DFT results

Task: estimate the RPBE result for interstitial H at the C54-TiSi2(001)/Ti-terminated TiN(111) coincidence interface (1.38 nm² per solute atom, 7:19 coincidence of surface unit cells, 4.2° in-plane rotation, strain in TiN of -3.1% and -3.6%, a-axis shortest and c-axis longest) (remark: the same calculation in r2SCAN missed its lab check; an idealized interface, with no sites tried inside the TiN; the host has moments that may be an artifact; the interface was relaxed in a higher electronic state; the conductor would break within itself first).
Answer: Rice-Wang embrittlement energy per solute atom, signed negative for embrittlers and positive for cohesion enhancers, solute ending up on the TiN fracture surface -0.80 eV

Task: estimate the RPBE result for Sb substituting for Si at the coincidence interface of tetragonal WSi2(110) with Ti-terminated TiN(111) (one solute atom per 0.71 nm², matched at 4:9 surface cells, rotated by 0.2°, TiN strained by 1.2% and 0.4%) (remark: the same calculation in r2SCAN missed its lab check; an idealized interface, with no sites tried inside the TiN; the conductor would break within itself first).
Answer: Rice-Wang embrittlement energy per solute atom, signed negative for embrittlers and positive for cohesion enhancers, solute ending up on the TiN fracture surface -2.67 eV